Calculated properties

AgCaAlTe₃ in P1 by GGA-PBEsol => maximum phonon frequency at Γ (simulation cell) 320.6 cm⁻¹, directionally averaged hole effective mass (harmonic mean) 0.440 mₑ
AlGaTeSe2 in Cm by HSE06+D3(BJ) => maximum phonon frequency at Γ (simulation cell) 360.4 cm⁻¹
zinc-blende GeC by GGA-PBEsol => maximum phonon frequency at Γ (simulation cell) 661.9 cm⁻¹
Pb₂ClF₅ in I4mm by PET-MAD-S 1.6 (machine-learned potential) => maximum phonon frequency at Γ (simulation cell) 495.7 cm⁻¹
PbCdS₂ in C2/m by rVV10 => maximum phonon frequency at Γ (simulation cell) 244.2 cm⁻¹
Ga₂AsN in P4̄m2 by r²SCAN => maximum phonon frequency at Γ (simulation cell) 468.7 cm⁻¹, mixing energy relative to GaAs and GaN in the F4̄3m structure 342.9 meV atom⁻¹
YTlSe₂ in R3̄m by GGA-PBEsol => maximum phonon frequency at Γ (simulation cell) 197.3 cm⁻¹
Sb2Te2S in C2/m by MACE-MPA-0+D3(BJ) (machine-learned potential) => maximum phonon frequency at Γ (simulation cell) 222.0 cm⁻¹